Relaxed structures from a DFT study of Bi on Rh's site at the 1/2⟨110⟩ edge dislocation in Rh (Fm-3m)

They can include metastable forms and reference structures, such as a clean host or a free molecule. Learned potentials proposed many of the starting structures, and made any amorphous part.

The defect in the dipole's cell (BiRh743), relaxed in PBEsol with the first 500 atoms held:
744
Lattice="41.6992 0 0 0.0692 26.1953 2.3156 0 0 9.2623" pbc="T T T"
Rh 16.78 1.034 0.742
Rh 36.153 1.019 0.745
Rh 14 1.176 0.719
Rh 38.925 1.153 0.724
Rh 0.006 1.285 0.7
Rh 11.214 1.309 0.691
Rh 2.791 1.379 0.671
Rh 5.601 1.407 0.656
Rh 8.422 1.389 0.664
Rh 30.493 7.317 0.715
Rh 33.156 7.396 0.716
Rh 35.806 7.503 0.72
Rh 38.43 7.634 0.739
Rh 25.084 0.738 0.801
Rh 27.861 0.737 0.801
Rh 22.314 0.795 0.788
Rh 30.628 0.792 0.788
Rh 19.55 0.901 0.766
Rh 33.389 0.894 0.767
Rh 14.578 7.658 0.751
Rh 12.017 7.824 0.811
Rh 41.007 7.792 0.788
Rh 1.848 7.905 0.868
Rh 4.384 7.889 0.949
Rh 9.481 7.899 0.9
Rh 6.939 7.875 0.963
Rh 7.033 3.547 1.344
Rh 12.718 3.399 1.441
Rh 1.308 3.503 1.411
Rh 9.903 3.521 1.391
Rh 4.162 3.551 1.354
Rh 23.738 2.932 1.529
Rh 26.478 2.904 1.532
Rh 29.216 2.93 1.529
Rh 20.998 3.008 1.517
Rh 31.953 3.004 1.519
Rh 18.252 3.119 1.499
Rh 34.696 3.109 1.502
Rh 37.447 3.234 1.481
Rh 15.493 3.253 1.474
Rh 40.213 3.371 1.452
Rh 31.776 9.541 1.483
Rh 34.407 9.638 1.492
Rh 37.022 9.764 1.509
Rh 13.395 9.936 1.548
Rh 39.62 9.91 1.537
Rh 34.248 16.243 1.51
Rh 36.844 16.389 1.54
Rh 0.509 10.043 1.577
Rh 3.093 10.103 1.615
Rh 5.663 10.103 1.632
Rh 8.229 10.099 1.623
Rh 10.809 10.058 1.59
Rh 39.457 16.518 1.558
Rh 0.388 16.619 1.567
Rh 10.941 16.633 1.568
Rh 3.026 16.684 1.574
Rh 5.665 16.708 1.577
Rh 8.304 16.691 1.575
Rh 5.607 5.671 1.94
Rh 2.731 5.662 2.002
Rh 8.459 5.662 1.965
Rh 11.401 5.601 2.108
Rh 16.992 5.339 2.244
Rh 35.967 5.327 2.25
Rh 14.24 5.472 2.208
Rh 38.702 5.452 2.223
Rh 41.498 5.583 2.156
Rh 7.062 25.436 2.25
Rh 22.426 5.138 2.272
Rh 25.132 5.09 2.277
Rh 27.836 5.09 2.277
Rh 30.541 5.136 2.273
Rh 19.714 5.225 2.262
Rh 33.25 5.219 2.264
Rh 33.052 11.78 2.257
Rh 35.662 11.901 2.276
Rh 38.263 12.043 2.299
Rh 12.157 12.201 2.336
Rh 40.862 12.181 2.328
Rh 35.438 18.519 2.309
Rh 38.056 18.652 2.33
Rh 1.667 18.846 2.336
Rh 40.704 18.763 2.335
Rh 4.334 18.893 2.336
Rh 7.002 18.897 2.336
Rh 9.669 18.858 2.336
Rh 34.92 25 2.33
Rh 37.693 25.135 2.309
Rh 15.367 25.154 2.306
Rh 12.598 25.284 2.283
Rh 40.458 25.262 2.287
Rh 1.52 25.368 2.266
Rh 4.286 25.429 2.251
Rh 9.834 25.385 2.261
Rh 1.765 12.274 2.36
Rh 4.365 12.309 2.383
Rh 6.959 12.308 2.386
Rh 9.555 12.281 2.368
Rh 29.353 24.784 2.384
Rh 32.139 24.871 2.355
Rh 15.391 1.105 3.046
Rh 37.538 1.086 3.05
Rh 12.607 1.247 3.021
Rh 40.314 1.221 3.028
Rh 1.398 1.339 3
Rh 4.191 1.401 2.976
Rh 7.014 1.404 2.972
Rh 9.82 1.358 2.991
Rh 29.16 7.291 3.031
Rh 31.826 7.352 3.031
Rh 34.484 7.447 3.033
Rh 15.878 7.583 3.05
Rh 37.122 7.566 3.042
Rh 34.305 14.039 3.05
Rh 26.473 0.73 3.118
Rh 20.932 0.843 3.093
Rh 23.698 0.76 3.112
Rh 29.246 0.758 3.112
Rh 32.009 0.839 3.093
Rh 18.166 0.966 3.069
Rh 34.77 0.955 3.071
Rh 13.291 7.742 3.093
Rh 39.725 7.71 3.074
Rh 0.58 7.864 3.14
Rh 36.904 14.182 3.078
Rh 39.507 14.319 3.099
Rh 0.423 14.427 3.116
Rh 10.9 14.44 3.12
Rh 3.044 14.491 3.131
Rh 5.663 14.512 3.139
Rh 8.281 14.496 3.134
Rh 36.52 20.767 3.131
Rh 39.245 20.887 3.111
Rh 0.26 20.987 3.099
Rh 11.084 21.003 3.098
Rh 2.967 21.057 3.092
Rh 5.671 21.086 3.089
Rh 8.376 21.067 3.091
Rh 3.115 7.908 3.229
Rh 10.748 7.88 3.169
Rh 33.753 20.635 3.176
Rh 5.66 7.875 3.282
Rh 8.213 7.888 3.255
Rh 2.727 3.541 3.696
Rh 5.598 3.55 3.658
Rh 8.47 3.543 3.677
Rh 11.318 3.47 3.736
Rh 25.108 2.911 3.847
Rh 27.847 2.91 3.847
Rh 22.369 2.965 3.84
Rh 30.584 2.962 3.841
Rh 19.627 3.06 3.824
Rh 33.324 3.054 3.827
Rh 16.875 3.184 3.803
Rh 36.07 3.17 3.808
Rh 14.108 3.325 3.774
Rh 38.828 3.302 3.783
Rh 41.604 3.441 3.75
Rh 33.093 9.586 3.803
Rh 35.717 9.698 3.815
Rh 38.323 9.835 3.837
Rh 35.545 16.317 3.842
Rh 1.567 23.199 3.843
Rh 9.782 23.215 3.841
Rh 4.304 23.256 3.836
Rh 7.043 23.263 3.835
Rh 12.102 10.006 3.884
Rh 40.914 9.983 3.872
Rh 1.802 10.084 3.913
Rh 4.38 10.106 3.942
Rh 6.945 10.101 3.946
Rh 9.517 10.087 3.924
Rh 38.149 16.457 3.866
Rh 40.77 16.573 3.879
Rh 1.706 16.656 3.886
Rh 4.346 16.701 3.892
Rh 6.985 16.704 3.892
Rh 9.623 16.667 3.887
Rh 32.239 22.713 3.938
Rh 35.018 22.852 3.903
Rh 37.778 22.985 3.877
Rh 12.524 23.124 3.856
Rh 40.526 23.104 3.858
Rh 9.921 5.642 4.338
Rh 4.181 5.672 4.271
Rh 7.027 5.668 4.258
Rh 1.252 5.631 4.398
Rh 15.623 5.404 4.545
Rh 12.839 5.542 4.488
Rh 40.089 5.519 4.515
Rh 23.779 5.109 4.591
Rh 26.484 5.084 4.593
Rh 29.188 5.107 4.591
Rh 21.071 5.178 4.583
Rh 31.895 5.173 4.585
Rh 18.355 5.279 4.57
Rh 34.607 5.27 4.573
Rh 37.33 5.388 4.554
Rh 34.359 11.836 4.581
Rh 36.964 11.971 4.602
Rh 39.562 12.115 4.629
Rh 34.145 18.441 4.602
Rh 36.742 18.589 4.638
Rh 39.378 18.711 4.65
Rh 16.755 25.083 4.633
Rh 36.308 25.068 4.635
Rh 13.981 25.221 4.61
Rh 39.076 25.2 4.614
Rh 0.14 25.319 4.592
Rh 11.216 25.34 4.587
Rh 2.901 25.405 4.573
Rh 5.673 25.44 4.565
Rh 8.449 25.417 4.569
Rh 0.464 12.235 4.659
Rh 10.856 12.248 4.668
Rh 3.066 12.298 4.689
Rh 5.662 12.311 4.703
Rh 8.256 12.3 4.695
Rh 0.334 18.808 4.651
Rh 11.001 18.823 4.651
Rh 3 18.874 4.652
Rh 5.669 18.9 4.652
Rh 8.336 18.883 4.652
Rh 30.748 24.82 4.686
Rh 33.53 24.933 4.658
Rh 0.006 1.285 5.331
Rh 11.214 1.309 5.322
Rh 2.791 1.379 5.302
Rh 5.601 1.407 5.287
Rh 8.422 1.389 5.295
Rh 30.493 7.317 5.347
Rh 33.156 7.396 5.347
Rh 25.084 0.738 5.432
Rh 27.861 0.737 5.432
Rh 22.314 0.795 5.419
Rh 30.628 0.792 5.419
Rh 19.55 0.901 5.397
Rh 33.389 0.894 5.398
Rh 16.78 1.034 5.373
Rh 36.153 1.019 5.376
Rh 14 1.176 5.35
Rh 38.925 1.153 5.355
Rh 35.806 7.503 5.351
Rh 38.43 7.634 5.37
Rh 14.578 7.658 5.382
Rh 12.017 7.824 5.443
Rh 41.007 7.792 5.419
Rh 35.604 14.11 5.38
Rh 38.204 14.253 5.405
Rh 40.813 14.378 5.423
Rh 1.733 14.465 5.44
Rh 9.59 14.474 5.443
Rh 37.885 20.829 5.435
Rh 40.603 20.94 5.42
Rh 1.614 21.026 5.41
Rh 9.729 21.04 5.409
Rh 12.44 20.958 5.419
Rh 4.32 21.077 5.406
Rh 7.023 21.083 5.405
Rh 1.848 7.905 5.5
Rh 9.481 7.899 5.531
Rh 4.354 14.506 5.452
Rh 6.972 14.509 5.454
Rh 35.145 20.702 5.464
Rh 4.384 7.889 5.58
Rh 6.939 7.875 5.594
Rh 1.308 3.503 6.042
Rh 7.033 3.547 5.975
Rh 9.903 3.521 6.022
Rh 4.162 3.551 5.985
Rh 20.998 3.008 6.148
Rh 18.252 3.119 6.13
Rh 34.696 3.109 6.133
Rh 37.447 3.234 6.112
Rh 15.493 3.252 6.105
Rh 12.718 3.399 6.072
Rh 40.213 3.371 6.083
Rh 31.776 9.541 6.114
Rh 34.407 9.638 6.123
Rh 37.022 9.764 6.14
Rh 34.248 16.243 6.141
Rh 5.673 23.266 6.15
Rh 23.738 2.932 6.16
Rh 26.478 2.904 6.163
Rh 29.216 2.93 6.161
Rh 31.953 3.004 6.15
Rh 13.395 9.936 6.179
Rh 39.62 9.91 6.169
Rh 0.509 10.043 6.208
Rh 3.093 10.103 6.246
Rh 10.809 10.058 6.221
Rh 36.844 16.389 6.171
Rh 39.457 16.518 6.189
Rh 0.388 16.619 6.198
Rh 10.941 16.633 6.199
Rh 3.026 16.684 6.205
Rh 5.665 16.708 6.208
Rh 8.304 16.691 6.206
Rh 33.633 22.782 6.235
Rh 36.4 22.92 6.205
Rh 39.153 23.047 6.183
Rh 13.897 23.066 6.181
Rh 0.198 23.155 6.166
Rh 2.935 23.233 6.154
Rh 8.413 23.245 6.153
Rh 11.152 23.174 6.163
Rh 5.663 10.103 6.263
Rh 8.229 10.099 6.254
Rh 2.731 5.662 6.633
Rh 5.607 5.671 6.571
Rh 8.459 5.662 6.597
Rh 11.401 5.601 6.739
Rh 14.24 5.472 6.839
Rh 41.498 5.583 6.787
Rh 22.426 5.138 6.903
Rh 25.132 5.09 6.908
Rh 27.836 5.09 6.908
Rh 30.541 5.136 6.904
Rh 19.714 5.225 6.893
Rh 33.25 5.219 6.895
Rh 16.992 5.339 6.875
Rh 35.967 5.327 6.881
Rh 38.702 5.452 6.854
Rh 33.052 11.78 6.888
Rh 35.662 11.901 6.907
Rh 38.263 12.043 6.93
Rh 35.438 18.519 6.94
Rh 37.693 25.135 6.94
Rh 15.367 25.154 6.937
Rh 12.598 25.284 6.914
Rh 40.458 25.262 6.919
Rh 1.52 25.368 6.897
Rh 4.286 25.429 6.883
Rh 7.062 25.436 6.881
Rh 9.834 25.385 6.892
Rh 12.157 12.201 6.967
Rh 40.862 12.181 6.959
Rh 1.765 12.274 6.991
Rh 4.365 12.309 7.014
Rh 6.959 12.308 7.017
Rh 9.555 12.281 6.999
Rh 38.056 18.652 6.961
Rh 1.667 18.846 6.967
Rh 40.704 18.763 6.967
Rh 4.334 18.893 6.967
Rh 7.002 18.897 6.967
Rh 9.669 18.858 6.967
Rh 29.353 24.784 7.015
Rh 32.139 24.871 6.986
Rh 34.92 25 6.961
Rh 1.398 1.339 7.631
Rh 4.191 1.401 7.607
Rh 7.014 1.404 7.603
Rh 9.82 1.358 7.622
Rh 26.473 0.73 7.749
Rh 20.932 0.843 7.724
Rh 23.698 0.76 7.743
Rh 29.246 0.758 7.742
Rh 32.009 0.839 7.724
Rh 18.166 0.966 7.7
Rh 34.77 0.955 7.702
Rh 15.391 1.105 7.677
Rh 37.538 1.086 7.681
Rh 12.607 1.247 7.652
Rh 40.314 1.221 7.659
Rh 29.16 7.291 7.662
Rh 31.826 7.352 7.662
Rh 34.484 7.447 7.663
Rh 15.878 7.583 7.681
Rh 37.122 7.566 7.673
Rh 13.291 7.742 7.723
Rh 39.725 7.71 7.705
Rh 34.305 14.039 7.682
Rh 36.904 14.182 7.709
Rh 39.507 14.319 7.73
Rh 0.423 14.427 7.747
Rh 39.245 20.887 7.742
Rh 0.26 20.987 7.73
Rh 11.084 21.003 7.729
Rh 2.967 21.057 7.723
Rh 5.671 21.086 7.721
Rh 8.376 21.067 7.722
Rh 0.58 7.864 7.771
Rh 10.748 7.88 7.8
Rh 10.9 14.44 7.751
Rh 3.044 14.491 7.762
Rh 5.663 14.512 7.77
Rh 8.281 14.496 7.765
Rh 33.753 20.635 7.808
Rh 36.52 20.767 7.763
Rh 3.115 7.909 7.86
Rh 5.66 7.875 7.913
Rh 8.213 7.888 7.885
Rh 2.727 3.541 8.327
Rh 5.598 3.55 8.288
Rh 8.47 3.543 8.308
Rh 16.874 3.183 8.434
Rh 36.07 3.17 8.439
Rh 14.108 3.325 8.405
Rh 38.828 3.302 8.414
Rh 41.604 3.441 8.381
Rh 11.318 3.469 8.366
Rh 33.093 9.586 8.434
Rh 35.717 9.698 8.446
Rh 25.108 2.911 8.478
Rh 27.847 2.91 8.478
Rh 22.369 2.965 8.471
Rh 30.584 2.962 8.472
Rh 19.627 3.06 8.455
Rh 33.324 3.054 8.457
Rh 38.323 9.835 8.468
Rh 12.102 10.006 8.515
Rh 40.914 9.983 8.503
Rh 1.802 10.084 8.544
Rh 35.545 16.317 8.473
Rh 38.149 16.457 8.497
Rh 40.77 16.573 8.51
Rh 1.706 16.656 8.517
Rh 4.346 16.701 8.523
Rh 6.985 16.704 8.523
Rh 9.623 16.667 8.518
Rh 35.018 22.852 8.534
Rh 37.778 22.985 8.508
Rh 12.524 23.124 8.487
Rh 40.526 23.104 8.489
Rh 1.567 23.199 8.474
Rh 9.782 23.215 8.472
Rh 4.304 23.256 8.467
Rh 7.043 23.263 8.466
Rh 4.38 10.106 8.573
Rh 6.945 10.101 8.577
Rh 9.517 10.087 8.555
Rh 32.239 22.713 8.569
Rh 4.181 5.672 8.902
Rh 7.027 5.668 8.889
Rh 1.251 5.631 9.029
Rh 9.921 5.642 8.969
Rh 12.839 5.542 9.119
Rh 40.089 5.519 9.145
Rh 23.779 5.109 9.221
Rh 26.484 5.084 9.224
Rh 29.188 5.107 9.222
Rh 21.071 5.178 9.214
Rh 31.895 5.173 9.216
Rh 18.355 5.279 9.201
Rh 34.607 5.27 9.204
Rh 15.623 5.404 9.176
Rh 37.33 5.388 9.185
Rh 34.359 11.836 9.212
Rh 36.964 11.971 9.233
Rh 34.145 18.441 9.233
Rh 13.981 25.221 9.241
Rh 39.076 25.2 9.245
Rh 0.14 25.319 9.223
Rh 11.216 25.34 9.218
Rh 2.901 25.405 9.204
Rh 5.673 25.44 9.196
Rh 8.449 25.417 9.2
Rh 39.562 12.115 9.259
Rh 0.464 12.235 9.29
Rh 10.856 12.248 9.299
Rh 3.066 12.298 9.32
Rh 5.662 12.311 9.334
Rh 8.256 12.3 9.326
Rh 36.742 18.589 9.269
Rh 39.378 18.711 9.28
Rh 0.334 18.808 9.282
Rh 11.001 18.823 9.282
Rh 3 18.874 9.282
Rh 5.669 18.9 9.283
Rh 8.336 18.883 9.282
Rh 30.748 24.82 9.317
Rh 33.53 24.933 9.288
Rh 16.755 25.083 9.264
Rh 36.308 25.068 9.266
Rh 35.604 14.11 10.011
Rh 38.204 14.253 10.035
Rh 1.614 21.026 10.041
Rh 9.729 21.04 10.04
Rh 12.44 20.958 10.05
Rh 4.32 21.078 10.036
Rh 7.023 21.083 10.036
Rh 40.813 14.378 10.054
Rh 1.733 14.465 10.071
Rh 4.354 14.506 10.083
Rh 6.972 14.509 10.085
Rh 9.59 14.474 10.074
Rh 35.145 20.702 10.095
Rh 37.885 20.829 10.066
Rh 40.603 20.94 10.051
Rh 36.4 22.92 10.836
Rh 39.153 23.047 10.813
Rh 13.897 23.066 10.812
Rh 0.198 23.155 10.796
Rh 2.935 23.233 10.785
Rh 8.413 23.245 10.784
Rh 11.152 23.174 10.794
Rh 5.673 23.266 10.781
Rh 33.633 22.782 10.866
Rh 22.492 7.315 0.716
Rh 25.159 7.273 0.716
Rh 27.827 7.274 0.715
Rh 19.831 7.398 0.718
Rh 17.188 7.514 0.725
Rh 26.516 16.074 1.42
Rh 29.085 16.067 1.433
Rh 21.221 9.535 1.486
Rh 23.862 9.474 1.478
Rh 26.5 9.461 1.474
Rh 29.139 9.481 1.477
Rh 18.595 9.645 1.496
Rh 15.986 9.78 1.515
Rh 21.324 16.124 1.52
Rh 23.957 16.072 1.482
Rh 31.665 16.115 1.468
Rh 18.755 16.251 1.509
Rh 16.165 16.403 1.539
Rh 13.561 16.535 1.556
Rh 22.687 18.289 2.134
Rh 25.24 18.305 2.083
Rh 27.796 18.289 2.092
Rh 25.195 11.661 2.231
Rh 27.813 11.662 2.229
Rh 30.433 11.698 2.241
Rh 30.332 18.263 2.17
Rh 20.136 18.379 2.225
Rh 22.575 11.673 2.259
Rh 19.957 11.782 2.259
Rh 17.347 11.91 2.277
Rh 14.752 12.062 2.303
Rh 32.868 18.36 2.255
Rh 17.575 18.528 2.298
Rh 14.966 18.671 2.325
Rh 12.326 18.781 2.334
Rh 18.144 25.015 2.331
Rh 23.726 24.795 2.385
Rh 26.549 24.772 2.399
Rh 20.931 24.88 2.359
Rh 23.825 7.288 3.032
Rh 26.493 7.268 3.03
Rh 21.16 7.352 3.033
Rh 18.506 7.453 3.035
Rh 21.305 13.924 3.028
Rh 23.912 13.866 3.003
Rh 26.508 13.86 2.977
Rh 29.104 13.868 2.989
Rh 31.706 13.924 3.018
Rh 18.704 14.042 3.046
Rh 16.11 14.194 3.076
Rh 13.51 14.337 3.1
Rh 16.528 20.784 3.135
Rh 13.798 20.907 3.111
Rh 19.305 20.649 3.198
Rh 22.232 20.545 3.342
Rh 30.874 20.531 3.306
Rh 25.134 20.517 3.414
Rh 27.961 20.5 3.415
Rh 25.245 16.076 3.733
Rh 27.802 16.068 3.734
Rh 22.541 9.504 3.797
Rh 25.181 9.464 3.791
Rh 27.82 9.465 3.79
Rh 30.458 9.506 3.795
Rh 19.907 9.588 3.805
Rh 17.288 9.708 3.819
Rh 14.688 9.856 3.845
Rh 22.648 16.093 3.756
Rh 30.373 16.08 3.763
Rh 20.037 16.179 3.796
Rh 32.957 16.172 3.805
Rh 17.46 16.327 3.837
Rh 14.867 16.473 3.862
Rh 12.252 16.589 3.878
Rh 20.83 22.716 3.947
Rh 18.038 22.865 3.908
Rh 15.275 23.004 3.877
Rh 23.682 22.645 4.002
Rh 26.552 22.631 4.026
Rh 29.413 22.627 3.994
Rh 23.955 18.31 4.412
Rh 26.515 18.302 4.393
Rh 29.064 18.267 4.442
Rh 26.507 11.657 4.541
Rh 29.124 11.675 4.549
Rh 21.406 18.303 4.483
Rh 31.598 18.294 4.53
Rh 21.263 11.732 4.569
Rh 23.888 11.672 4.556
Rh 31.744 11.733 4.564
Rh 18.647 11.842 4.58
Rh 16.047 11.984 4.604
Rh 13.454 12.136 4.635
Rh 18.863 18.445 4.585
Rh 16.277 18.604 4.631
Rh 13.65 18.729 4.646
Rh 22.327 24.827 4.688
Rh 25.134 24.778 4.709
Rh 27.957 24.772 4.708
Rh 19.539 24.939 4.659
Rh 22.492 7.316 5.347
Rh 25.16 7.272 5.346
Rh 27.826 7.275 5.346
Rh 19.83 7.398 5.348
Rh 22.61 13.895 5.321
Rh 25.217 13.861 5.297
Rh 27.808 13.861 5.296
Rh 30.406 13.889 5.318
Rh 19.999 13.971 5.347
Rh 33.007 13.974 5.349
Rh 17.187 7.515 5.356
Rh 17.405 14.117 5.378
Rh 14.811 14.268 5.404
Rh 12.205 14.394 5.425
Rh 15.161 20.848 5.436
Rh 32.339 20.574 5.541
Rh 17.91 20.713 5.474
Rh 20.756 20.578 5.573
Rh 26.546 20.508 5.739
Rh 29.403 20.506 5.693
Rh 23.722 20.553 5.699
Rh 21.334 16.132 6.037
Rh 23.963 16.095 5.996
Rh 26.516 16.072 6.041
Rh 21.223 9.533 6.115
Rh 23.86 9.472 6.108
Rh 26.5 9.46 6.105
Rh 29.139 9.48 6.108
Rh 18.595 9.644 6.127
Rh 15.985 9.779 6.146
Rh 29.086 16.067 6.058
Rh 31.665 16.115 6.099
Rh 18.758 16.243 6.128
Rh 16.166 16.402 6.163
Rh 13.561 16.535 6.187
Rh 19.432 22.784 6.239
Rh 16.656 22.935 6.206
Rh 25.127 22.646 6.336
Rh 27.982 22.624 6.332
Rh 22.244 22.67 6.287
Rh 30.836 22.656 6.278
Rh 25.229 18.306 6.717
Rh 27.793 18.284 6.725
Rh 22.673 18.387 6.716
Rh 30.332 18.262 6.8
Rh 25.206 11.639 6.856
Rh 22.575 11.684 6.871
Rh 27.817 11.66 6.86
Rh 30.434 11.697 6.872
Rh 19.947 11.759 6.883
Rh 17.344 11.91 6.908
Rh 14.751 12.061 6.934
Rh 20.135 18.35 6.867
Rh 32.868 18.36 6.886
Rh 17.574 18.526 6.928
Rh 14.967 18.67 6.955
Rh 12.326 18.781 6.965
Rh 23.727 24.795 7.017
Rh 26.549 24.772 7.028
Rh 20.932 24.878 6.988
Rh 18.147 25.01 6.96
Rh 23.936 13.813 7.606
Rh 21.284 13.868 7.635
Rh 26.516 13.857 7.608
Rh 29.108 13.866 7.619
Rh 31.707 13.924 7.65
Rh 23.825 7.288 7.662
Rh 26.494 7.266 7.661
Rh 21.16 7.352 7.663
Rh 18.505 7.451 7.666
Rh 18.699 14.038 7.677
Rh 16.107 14.193 7.707
Rh 13.509 14.337 7.731
Rh 13.799 20.906 7.742
Rh 19.319 20.64 7.828
Rh 16.53 20.783 7.767
Rh 30.874 20.53 7.936
Rh 25.14 20.533 8.041
Rh 27.966 20.501 8.044
Rh 22.253 20.577 7.981
Rh 22.541 9.501 8.428
Rh 25.181 9.46 8.423
Rh 27.82 9.465 8.422
Rh 30.458 9.506 8.427
Rh 19.905 9.581 8.437
Bi 22.647 16.108 8.387
Rh 25.275 16.081 8.361
Rh 27.814 16.066 8.366
Rh 30.371 16.08 8.394
Rh 20.003 16.181 8.436
Rh 32.956 16.171 8.436
Rh 17.287 9.708 8.451
Rh 14.688 9.857 8.477
Rh 17.447 16.328 8.468
Rh 14.869 16.472 8.493
Rh 12.252 16.589 8.509
Rh 18.04 22.861 8.536
Rh 15.275 23.003 8.508
Rh 29.413 22.627 8.625
Rh 20.827 22.725 8.574
Rh 23.689 22.656 8.636
Rh 26.556 22.634 8.658
Rh 26.525 18.304 9.024
Rh 29.07 18.269 9.074
Rh 21.388 18.396 9.146
Rh 23.983 18.389 9.057
Rh 21.263 11.719 9.199
Rh 23.887 11.661 9.184
Rh 26.504 11.657 9.175
Rh 29.123 11.675 9.181
Rh 31.744 11.733 9.195
Rh 18.65 11.841 9.214
Rh 16.048 11.985 9.236
Rh 31.6 18.293 9.162
Rh 18.846 18.438 9.216
Rh 13.454 12.136 9.266
Rh 16.27 18.606 9.263
Rh 13.648 18.728 9.277
Rh 22.327 24.829 9.32
Rh 25.138 24.779 9.342
Rh 27.959 24.773 9.341
Rh 19.538 24.942 9.29
Rh 25.208 13.865 9.928
Rh 27.805 13.863 9.926
Rh 30.405 13.889 9.949
Rh 22.607 13.827 9.994
Rh 20.007 13.979 9.979
Rh 33.007 13.974 9.981
Rh 17.407 14.119 10.008
Rh 14.811 14.269 10.036
Rh 12.205 14.393 10.057
Rh 17.914 20.716 10.105
Rh 15.16 20.849 10.068
Rh 20.748 20.625 10.223
Rh 32.336 20.574 10.172
Rh 29.401 20.506 10.325
Rh 26.542 20.509 10.37
Rh 23.69 20.554 10.359
Rh 16.655 22.936 10.837
Rh 22.244 22.679 10.924
Rh 30.835 22.656 10.91
Rh 19.427 22.795 10.873
Rh 25.126 22.642 10.97
Rh 27.98 22.624 10.965
